formula & case & theory & remark & result \\
\hline
SiH2(NMe2)2 adsorbed on Ru(0001), with a quarter layer of O in hcp hollows (2×2) & coverage 0.99 per nm², intact & r²SCAN+rVV10 & at best metastable, as a reacted form is lower in r2SCAN+rVV10; a bond of the surface opens & shortest bond from adsorbate Si to surface Ru 2.64 Å; shortest bond from adsorbate N to surface Ru 2.17 Å; shortest bond from adsorbate H to surface Ru 1.69 Å; shortest bond from adsorbate Si to surface O 1.65 Å; largest change in Si-N bond length on adsorption 0.250 Å; largest change in Si-H bond length on adsorption 0.236 Å \\
SiH₂Cl* on mixed Ru/Si-terminated RuSi(110) (CsCl structure) & - & rev-vdW-DF2 & - & shortest bond from adsorbate Si to surface Ru 2.38 Å; shortest bond from adsorbate H to surface Ru 1.72 Å; longest Si-H bond length within the adsorbate 1.75 Å; Si-Cl bond length within the adsorbate 2.10 Å \\